DFT results

DFT (r2SCAN) predicts that Ca2Hf3O8 (#12) has a static dielectric constant of 14.6.
r2SCAN and r2SCAN+rVV10 predicts that CsSm2CuSe4 (#63) has a static dielectric constant of 14.5.
DFT (r2SCAN) predicts that MgCN2 (R-3m) has a static dielectric constant of 8.1.
DFT (r2SCAN) gives MgCd3O4 (Cmmm) a static dielectric constant of 18.6.